Calculated properties

With DFT (r2SCAN), we obtain for a Zn atom (bonded to 5 O; to 4 O without the defect; 2.66 Å from the defect) at interstitial H (charge -1; as a hydroxyl; nearest metals Zn at 2.5 Å, Zn at 2.7 Å, In at 2.7 Å, In at 3.0 Å and In at 3.0 Å) in amorphous indium zinc oxide with an atomic In:Zn ratio of 2:1 (remark: such values missed their lab check; a learned potential made the glass; the structure isn't a minimum in HSE06; it may ionize in a larger cell; metals trap two of the electrons, and in HSE06 such forms are almost never as stable as charge +1; includes a lasting rearrangement of the glass) a quadrupole coupling C_Q of ⁶⁷Zn of -24.7 MHz and a field-gradient asymmetry η of 0.36.
With optB86b-vdW on r²SCAN geometries, we obtain for an interstitial Mn atom in NbC (space group No. 225) a magnetic moment of Mn of 0.52 μB.
Calculations on an O atom (bonded to 2 In and 2 Ga; 3.12 Å from the defect) at an O vacancy holding two H (charge +2; as one H on metal and a hydroxyl; the missing O was bonded to 2 In and 1 Ga; nearest metals Ga at 1.9 Å, In at 2.7 Å, Ga at 3.0 Å, Ga at 3.2 Å and In at 3.4 Å) in amorphous indium gallium oxide with an atomic In:Ga ratio of 1:2 with LAK on r²SCAN geometries (remark: such values missed their lab check; a learned potential made the glass) yield a quadrupole coupling C_Q of ¹⁷O of 2.96 MHz.
Calculations on the 11 O atoms (those within 4 Å of the defect) at interstitial H (charge -1; as H on metal; nearest metals Zn at 1.6 Å, Zn at 1.9 Å, In at 2.2 Å, Zn at 3.0 Å and Zn at 3.1 Å) in amorphous In-Zn oxide (In:Zn = 1:3) with DFT (r2SCAN) (remark: not checked against measurements; a learned potential made the glass; usually not the lowest form at this charge; without the cell's charged background, about 0.2 eV higher per unit of positive charge) yield a mean initial-state O 1s binding-energy shift (relative to the same atoms without the defect) of -0.12 eV.
With hybrid DFT (HSE06), we obtain for the complex formed by an interstitial H atom and a vacant N site in beta-Si₃N₄ (space group No. 176) (N site, CN = 3 (Si), d_avg = 1.73 Å, M = 0 μB (q = 0), 1 μB (q = -1), metastable at q = -1) (remark: one charge is never the lowest (negative U); from an extrapolated curve; such barriers missed their lab check, and real ones can be far lower) a classical capture barrier from the configuration-coordinate curves (electron capture at charge 0) of 0.01 eV.
Calculations on GaN(10-10) with one OH on each top Ga and one H on each top N, after 2.0 OH per nm² are replaced by Br (simulation cell with a 0.99 nm² cross-section parallel to the surface) with r²SCAN+rVV10 yield a shift of the vacuum level from the unmodified surface (against the potential deep in the slab) of 0.49 eV.
With PBEsol on r²SCAN geometries, we obtain for Cr diffusion by exchange with a vacancy in Ta₂C (space group No. 164) (Ta-site substitutional–vacancy pair, vacancy also on the Ta site) (remark: not checked against measurements) a solute-vacancy binding energy (positive if they attract) of 0.11 eV.
Calculations on gaseous GaMe2(NH3) (name: amminedimethylgallium) with binary-encounter-Bethe (BEB) theory on G0W0 levels//ωB97X-D3(BJ) (remark: not checked against measurements) yield an electron-impact ionization rate coefficient (Maxwellian electrons, kT = 2 eV) of 1.4e-15 m³/s, an electron-impact ionization rate coefficient (Maxwellian electrons, kT = 3 eV) of 6.3e-15 m³/s, an electron-impact ionization rate coefficient (Maxwellian electrons, kT = 5 eV) of 2.8e-14 m³/s and an electron-impact ionization rate coefficient (Maxwellian electrons, kT = 10 eV) of 1.2e-13 m³/s.
Calculations on the band of the O-H stretch of hydrogen-bonded OH bonded to Si (one mode per cell) at the reacting site after the step O-H* + MoCl5 → O-MoCl4* + HCl on α-cristobalite SiO2(101) with 4.9 single silanols per nm² (1.6 nm² cell) with r²SCAN+rVV10 (remark: not checked against measurements; the product may have lower forms) yield an infrared intensity (per cell, field normal to the surface) of 72 km/mol.
With LAK on r²SCAN geometries, we obtain for a Ga atom (bonded to 4 O; 3.56 Å from the defect) at interstitial H (charge -1; as H on metal; nearest metals Zn at 1.6 Å, Zn at 1.7 Å, Ga at 3.3 Å, Zn at 3.4 Å and Zn at 3.5 Å) in amorphous gallium zinc oxide with an atomic Ga:Zn ratio of 1:5 (remark: such values missed their lab check; a learned potential made the glass; usually not the lowest form at this charge; includes a lasting rearrangement of the glass) a quadrupole coupling C_Q of ⁷¹Ga of 32.0 MHz.
Calculations on Ti(CH3)Cp2 adsorbed on N/Ti-terminated TiN(100) with rev-vdW-DF2 yield a shortest bond from adsorbate Ti to surface N of 2.02 Å, a shortest bond from adsorbate Ti to surface Ti of 2.83 Å, a shortest bond from adsorbate C to surface Ti of 2.40 Å, a shortest bond from adsorbate H to surface Ti of 2.13 Å, a longest Ti-C bond length within the adsorbate of 2.42 Å and a Ti-H bond length within the adsorbate of 1.98 Å.
With DFT (r2SCAN), we obtain for the complex formed by a vacant O site and substitutional Lu on the Hf site in m-HfO₂ (charge +1, on the O site with 3 Hf at 2.04 to 2.14 Å, atom: Hf with 6 O at 2.02 to 2.15 Å, 2.3 Å from the defect) a Bader charge of Hf (ground state) of 2.61 e and a change in the Bader charge of Hf (from the perfect crystal) of -0.05 e.
With LAK on r²SCAN geometries, we obtain for InAlP₂ in space group P-4m2 doped to 1.4×10²¹ cm⁻³ with S on the P sublattice (6.25% of sites) (ordered-alloy model without spin-orbit coupling, periodic arrangement of neutral dopant atoms, undoped bulk r2SCAN cell dimensions) (remark: not checked against measurements) a dopant scattering potential for electrons (rms matrix element times cell volume, between states 1.11 Å⁻¹ apart and 0.14 eV from the band edge) of 58 eV Å³.
With HSE06 on r²SCAN geometries, we obtain for an extra Rh atom in borophosphosilicate glass with three B and two P to 14 Si (charge +1, Fermi level at mid-gap, mean over cells' lowest sites) (remark: not checked against measurements; the glass is a bond-switching model) a solution energy (against a free Rh atom) of -2.27 eV.
Calculations on Al on Zn's site next to Na on Zn's site in wurtzite ZnO (space group P63mc) (charge 0, C1 symmetry, local vibrational mode: the 3rd highest of 7) with DFT (r2SCAN) yield a share of the mode's kinetic energy (on the defect's Al) of 0.36, a share of the mode's kinetic energy (on an O 1.79 Å from the defect's Al, the higher in share of 2 such) of 0.26, a share of the mode's kinetic energy (on an O 1.80 Å from the defect's Al) of 0.25, a share of the mode's kinetic energy (on an O 1.79 Å from the defect's Al, the lower in share of 2 such) of 0.04 and an angle of the motion from the c axis (for the defect's Al) of 28 degrees.
Calculations on an O atom (bonded to 1 In and 3 Zn; 3.18 Å from the defect) at an O vacancy holding one H (charge +1; as H on metal; the missing O was bonded to 3 In and 1 Zn; nearest metals Zn at 2.0 Å, In at 2.3 Å, In at 2.4 Å, In at 2.8 Å and In at 2.8 Å) in a-In–Ga–Zn–O with cation ratio In:Ga:Zn = 5:1:6 with LAK on r²SCAN geometries (remark: such values missed their lab check; a learned potential made the glass) yield a quadrupole coupling C_Q of ¹⁷O of -2.61 MHz.
With transition-state theory on r²SCAN+rVV10, we obtain for the ligand transfer F* + AlCl(CH3)2 → CH3* + AlFCl(CH3), which hands CH3 to a top Mg atom (originally bonded to 5 F) on MgF2(110) (1.58 nm² cell) (remark: this method missed its lab check on barriers; a higher saddle may lie on the way; a lower path may exist; the barrier may be largely the molecule's release from another site; the products lie above the transition state; the saddle may be that of another motion) a log10 of the rate constant of crossing the barrier in s⁻¹ (from the adsorbed state, 150 °C) of -6.2, a log10 of the rate constant of crossing the barrier in s⁻¹ (from the adsorbed state, 250 °C) of -2.7 and a log10 of the rate constant of crossing the barrier in s⁻¹ (from the adsorbed state, 350 °C) of -0.3.
With rev-vdW-DF2, we obtain for the reaction Al(Me-amd)Cl* → AlCl* + Me-amd* on Al/Cu-terminated θ-CuAl2(101) (Me-amd: N,N'-dimethylacetamidinate) (remark: this method missed its lab check; the surface itself rearranges; DFT didn't follow the whole path) an activation barrier from the adsorbed reactant of 0.43 eV.
With rev-vdW-DF2, we obtain for the reaction Ir(MeCp)(chd)* → Ir(MeCp)* + chd* on Ir(211) precovered with 1.6 (MeCp) per nm² (1.82 nm² cell, chd: 1,3-cyclohexadiene) (remark: this method missed its lab check on clean surfaces' barriers) an energy of the transition state relative to the gas-phase reactant of -1.86 eV.
With PW6B95-D3(BJ)//ωB97X-D3(BJ), we obtain for the pre-reactive complex of the abstraction RuF₅ + GeH₃ → RuF₄ + GeH₃F in the gas phase (quintet) (remark: not checked against measurements) an enthalpy at 298 K relative to the separated reactants of -76.1 kJ/mol.
With HSE06 on r²SCAN geometries, we obtain for Zn2SnO4 (P4122) with Ce on 12.5% of the Zn sites (3.1×10²¹ cm⁻³) (periodic array of neutral dopants, site beside 4 O, at the undoped r2SCAN lattice, no spin-orbit coupling) (remark: not checked against measurements) a Fermi level above the conduction band edge (undoped host with as many electrons in rigid bands) of 1.938 eV and a density of states at the Fermi level (undoped host with as many electrons in rigid bands) of 3.4e+21 per eV per cm³.
Calculations on gaseous GaMe (name: methylgallium) with binary-encounter-Bethe (BEB) theory on G0W0 levels//ωB97X-D3(BJ) (remark: not checked against measurements) yield an electron-impact ionization rate coefficient (Maxwellian electrons, kT = 2 eV) of 5.6e-16 m³/s, an electron-impact ionization rate coefficient (Maxwellian electrons, kT = 3 eV) of 3.1e-15 m³/s, an electron-impact ionization rate coefficient (Maxwellian electrons, kT = 5 eV) of 1.5e-14 m³/s and an electron-impact ionization rate coefficient (Maxwellian electrons, kT = 10 eV) of 6.1e-14 m³/s.
Calculations on the complex formed by an interstitial Li atom and substitutional C on the O site in beta-Ga₂O₃ (charge +1, on the O site with 3 Ga at 1.84 to 1.94 Å, atom: C with 1 O at 1.60 Å and 3 Ga at 1.93 to 1.98 Å, part of the defect) with r²SCAN ΔSCF (remark: such values missed their lab check) yield an initial-state part of the C 1s shift (relative to interstitial C at charge +4) of -6.93 eV.
Calculations on the nearest metal to an H on metal at interstitial H (charge -1) in amorphous indium zinc oxide with an atomic In:Zn ratio of 1:2 with DFT (r2SCAN) (remark: such values missed their lab check; a learned potential made the glass; some sites may ionize in a larger cell; some sites aren't minima in HSE06; some sites include a lasting rearrangement of the glass; most sites probably have a lower form) yield a size of the quadrupole coupling C_Q of ⁶⁷Zn (mean over 24 sites where that is Zn) of 18.8 MHz, a size of the quadrupole coupling C_Q of ⁶⁷Zn (lowest of 24 sites where that is Zn) of 8.8 MHz, a size of the quadrupole coupling C_Q of ⁶⁷Zn (highest of 24 sites where that is Zn) of 32.4 MHz, a scatter (1σ) of the size of the quadrupole coupling C_Q of ⁶⁷Zn (over 24 sites where that is Zn) of 6.7 MHz, a size of the quadrupole coupling C_Q of ⁶⁷Zn (mean over the 15 sites where it's bonded to 3 O and 1 H) of 20.5 MHz and a size of the quadrupole coupling C_Q of ⁶⁷Zn (mean over the 9 sites where it's bonded to 4 O and 1 H) of 15.9 MHz.
With optB88-vdW//rev-vdW-DF2, we obtain for the reaction SiH3N(CH3)2* → N(CH3)2* + SiH3* on Ni-terminated δ-Ni2Si(100) (axes b < a < c) precovered with 13.4 Si per nm² (1.05 nm² of surface per periodic cell) (remark: the same calculation in rev-vdW-DF2 missed its lab check on clean surfaces' barriers; the surface itself rearranges) an activation barrier from the adsorbed reactant of 0.56 eV and an energy of the transition state relative to the gas-phase reactant of -0.40 eV.
Calculations on an O atom (neighbours Ga at 1.87 Å (which has 4 O), Ga at 1.90 Å (4 O), Ga at 1.91 Å (4 O); 2.51 Å from the defect) at an O vacancy (charge 0; the missing O was bonded to 2 Ga and 1 Zn; nearest metals Ga at 1.6 Å, Zn at 1.8 Å, Ga at 2.3 Å, Ga at 2.5 Å and Zn at 3.4 Å) in amorphous gallium zinc oxide with an atomic Ga:Zn ratio of 2:1 with DFT (r2SCAN) (remark: such values missed their lab check; a learned potential made the glass) yield a quadrupole coupling C_Q of ¹⁷O of 5.42 MHz and a field-gradient asymmetry η of 0.22.
With r²SCAN ΔSCF on r²SCAN+rVV10 geometries, we obtain for a surface Co atom (bonded to 9 Co, and to Sn of the adsorbate; level with the adsorbate-free surface's top heavy atom; one of 2 alike) beside reacted SnCl4 (split into Sn (on Co) and 4 × Cl (on Co)) on Co(0001) (clean surface) (areal coverage of 1.19 per square nanometer) (remark: its lab check passed, but had no case like this; its calibration, in a metal, may not carry over; other products may be lower; about the mean of a spin-split line) a core-level Co 2p3/2 binding energy (from the Fermi level, calibrated to one measured line) of 778.36 eV.
With DFT (r2SCAN), we obtain for an interstitial N atom in WC (space group No. 187) (N on the C site with the host atom pushed off it, p(N₂) = 1 bar, assuming no compound formation) (remark: not checked against measurements) a log10 of the solubility in N atoms per host atom (100 °C) of -57.8, a log10 of the solubility in N atoms per host atom (400 °C) of -34.3 and a log10 of the solubility in N atoms per host atom (800 °C) of -23.3.
Calculations on substitutional Pd on the Al site in wurtzite AlN (space group No. 186) (charge -2, spin 1/2, about Cs symmetry, nucleus: Al with 4 N at 1.81 to 1.91 Å, 3.2 Å from the atom with the most spin) with DD-PBE0 on HSE06 geometries yield a quadrupole coupling eQVzz/h of ²⁷Al of -6.47 MHz and a net spin on the atom (in its Voronoi cell) of 0.002 electrons.
With DFT (r2SCAN), we obtain for oxygen-vacancy–nitrogen complex near the interface of an amorphous Al₂O₃ film on amorphous InGaZnO₄ (depth in a-InGaZnO₄ = 2.5 Å, relative to interface 2) (remark: one site in one model; one charge is only metastable; the glass itself may hold the carrier; the defect moves or rebonds away from this site; a nearby site is lower; a lower state of another sort isn't counted; includes a wider rearrangement of the stack; an unsure charge correction; the same calculation in HSE06 missed its lab check) a transition level above valence band of amorphous InGaZnO4 (+4/+3) of 1.76 eV.
With G0W0@ωB97X-D3(BJ)//ωB97X-D3(BJ), we obtain for gaseous Ge(dmamp)2 (name: bis(1-dimethylamino-2-methyl-2-propoxo)germanium) a binding energy of occupied level 19 (counted from the highest, with levels of like energy grouped) of 16.4 eV, a binding energy of occupied level 20 (counted from the highest, with levels of like energy grouped) of 16.9 eV, a binding energy of occupied level 21 (counted from the highest, with levels of like energy grouped) of 17.8 eV, a binding energy of occupied level 22 (counted from the highest, with levels of like energy grouped) of 18.1 eV and a binding energy of occupied level 23 (counted from the highest, with levels of like energy grouped) of 19.8 eV.
Calculations on an unbroken, regular Hf-O bond in the vicinity of the a-HfO₂-on-a-SiO₂ interface (model no. 2) (0.9 Å into the amorphous HfO2 from interface 1, total charge 0, reaction: among the atoms of Hf-O + H2, a step that breaks Hf-O and H-H and forms Hf-O, Hf-H, Hf-O and O-H) with RPBE + transition-state theory with a kT/h prefactor (remark: one path at one site in one model; a more direct path may be much lower; may include a change elsewhere in the stack; not checked against measurements) yield a log10 of the zero-point-corrected forward rate per second (at 125 °C) of 3.9 and a log10 of the zero-point-corrected forward rate per second (at 400 °C) of 7.8.